Within DD-PBE0 on r²SCAN+rVV10 geometries, anatase TiO2 with 3 P for Ti and 1 Li for Ti in 16 formula units (lowest arrangement found, stress-free, space group P1) (remark: not checked against measurements) is found to have a calculated energy band gap of 4.36 eV. Within HSE06 on r²SCAN+rVV10 geometries, halite-type AlN with neodymium replacing 4.17% of the host cations (stress-free, one quasi-random Al46Nd2N48 cell) (remark: this method missed its lab check; 4f levels left out) is found to have a calculated energy band gap (counting any defect levels) of 4.99 eV. wurtzite ZnO alloyed with Be at 8.33% of the cation sites ((0001) film at -2% biaxial strain, one quasi-random Zn44Be4O48 cell, uniform polarization reversal through the layered hexagonal structure) was studied in HSE06 on r²SCAN+rVV10 geometries, where its calculated energy band gap (at the transition state) equals 2.88 eV. Within rev-vdW-DF2, AbA BcB-stacked Janus bilayer WSSe (Se-W-S/S-W-Se) (at -4% biaxial strain, sites lettered from the bottom, anions in capitals) (remark: not checked against measurements) is found to have a calculated energy band gap of 1.29 eV. Within HSE06 on r²SCAN+rVV10 geometries, wurtzite ZnO alloyed with Be at 25% of the cation sites ((0001) film at +2% biaxial strain, one quasi-random Zn36Be12O48 cell, lowest unconstrained path found for polarization reversal in 48 formula units) is found to have a calculated energy band gap (at the transition state) of 3.41 eV. B3-type ZnO with cation-site occupancies of 25% Na and 25% Al (stress-free, one quasi-random Zn24Na12Al12O48 cell) was studied in r²SCAN+rVV10 (remark: the same calculation in HSE06 missed its lab check), where its calculated energy band gap (counting any defect levels) equals 1.12 eV. a bilayer of GaSe-type GaInS2 (S-Ga-In-S from the bottom) on PtSe2 in AbC BaaB stacking (sites lettered from the bottom, anions in capitals, strained to a common lattice) was studied in HSE06 on r²SCAN+rVV10 geometries (remark: not checked against measurements), where its calculated energy band gap equals 1.94 eV. HfO$_2$ (polar orthorhombic Pca2₁) doped with Mg on 3.12% of the cation sublattice and charge-balanced by vacancies on 1.56% of O sites (clamped to the polar phase's (001) plane at +2% biaxial strain, in its own lowest orientation, one quasi-random Hf31MgO63 cell) was studied in r2SCAN meta-GGA (remark: not checked against measurements), where its calculated energy band gap (counting any defect levels) equals 4.32 eV. the polar Pca2₁ phase of ZrO$_2$ with 6.25 cat.% Y and 3.12 cat.% W (stress-free, one quasi-random Zr29Y2WO64 cell, uniform polarization reversal with oxygen crossing the cation planes, through Pbcm) was studied in HSE06 on r²SCAN+rVV10 geometries, where its calculated energy band gap (at the transition state) equals 3.96 eV. Within HSE06 on r²SCAN+rVV10 geometries, the polar Pca2₁ phase of HfO$_2$ with 6.25 cat.% Y and 6.25 cat.% Ta ((001) film at +2% biaxial strain, one quasi-random Hf28Y2Ta2O64 cell, uniform polarization reversal with oxygen crossing the cation planes, through Pbcm) is found to have a calculated energy band gap (at the transition state) of 5.06 eV. Within DFT (PBEsol), perovskite CaTiO$_3$:Bi,Li (1 Bi_Ca + 1 Li_Ca per 8 f.u.) (lowest arrangement found, stress-free, space group Pm) (remark: not checked against measurements) is found to have a calculated energy band gap of 2.17 eV. (Li, Nb)-codoped w-GaN with Li on 16.7% and Nb on 16.7% of cation sites (stress-free, one quasi-random Ga32Li8Nb8N48 cell) was studied in r2SCAN meta-GGA (remark: the same calculation in HSE06 missed its lab check), where its calculated energy band gap (counting any defect levels) equals 0.38 eV.